Simulation summary

Cu1 In1 Se5 Sn2 (space group Cmc2_1, orthorhombic) | r2SCAN+rVV10 | formation energy -0.38 eV per atom
Ba8IrPdPt2 (space group Cmmm) | r2SCAN | formation energy -0.52 eV per atom
Hf1 Pt1 Zr1 (space group Fmmm, orthorhombic) | r2SCAN | formation energy -0.82 eV per atom
I1 Ir1 Se1 (space group C2/m, monoclinic) | r2SCAN+rVV10 | formation energy -0.23 eV per atom
Mn1 Sn1 Te4 (space group P2/m, monoclinic) | r2SCAN+rVV10 | formation energy -0.25 eV per atom
Al1 Fe2 Ni1 (space group Immm, orthorhombic) | r2SCAN | formation energy -0.26 eV per atom
Sb3 Si3 Zr10 (space group P-62m, hexagonal) | r2SCAN | formation energy -0.80 eV per atom
Ca1 Mg9 Zn3 (space group C2/m, monoclinic) | r2SCAN | formation energy -0.09 eV per atom
Cl12 Rb3 Sn4 (space group Im-3, cubic) | r2SCAN+rVV10 | formation energy -1.54 eV per atom
La2 Rh4 Sn3 Zn1 (space group P-4m2, tetragonal) | r2SCAN | formation energy -0.76 eV per atom
Nb6RhSb (space group Pm-3) | r2SCAN | formation energy -0.25 eV per atom
Mn3 Pt12 Zr1 (space group P4/mmm, tetragonal) | r2SCAN | formation energy -0.67 eV per atom
Ga1 Hf4 Pt1 (space group P4/mcc, tetragonal) | r2SCAN | formation energy -0.62 eV per atom
Fe2 Ti3 (space group P4/mmm, tetragonal) | r2SCAN | formation energy -0.16 eV per atom
Li3 N3 Sr1 V1 (space group R-3, rhombohedral) | r2SCAN | formation energy -1.02 eV per atom
Ni5 Sr1 Zn7 (space group Imm2, orthorhombic) | r2SCAN | formation energy -0.20 eV per atom
Zr2Mn12P7 (space group P-6) | r2SCAN | formation energy -0.74 eV per atom
Ba3 Li2 Si2 (space group Pbcm, orthorhombic) | r2SCAN | formation energy -0.36 eV per atom
Zr2AgC (space group R-3m) | r2SCAN | formation energy -0.51 eV per atom
Co1 La1 Ta1 (space group P4/nmm, tetragonal) | r2SCAN | formation energy -0.03 eV per atom
C11H20N2O3 (space group P1, triclinic) | r2SCAN+rVV10 | formation energy -0.32 eV per atom
Br3 Gd1 Y1 (space group C2/m, monoclinic) | r2SCAN+rVV10 | formation energy -1.74 eV per atom
As3 Sb1 (space group R3m, rhombohedral) | r2SCAN+rVV10 | formation energy 0.02 eV per atom
Ga1 Si3 Y2 (space group Imm2, orthorhombic) | r2SCAN | formation energy -0.65 eV per atom
In1 Pd1 Ti1 (space group Cmcm, orthorhombic) | r2SCAN | formation energy -0.49 eV per atom
As5 Fe1 Ti10 (space group I422, tetragonal) | r2SCAN | formation energy -0.85 eV per atom
Bi2 Ca1 O1 Ti2 (space group P4/mmm, tetragonal) | r2SCAN | formation energy -1.30 eV per atom
MnFe7(PO4)8 (space group Pm) | r2SCAN+U | formation energy -2.21 eV per atom
Cd1 Ce1 Sn2 (space group P4/mmm, tetragonal) | r2SCAN | formation energy -0.53 eV per atom
ZrAuSn2 (space group P4/nmm) | r2SCAN | formation energy -0.38 eV per atom
Ga1 Si2 Ta5 (space group I4/mcm, tetragonal) | r2SCAN | formation energy -0.60 eV per atom
Na3CdIn3Cl8 (space group R-3m) | r2SCAN+rVV10 | formation energy -1.50 eV per atom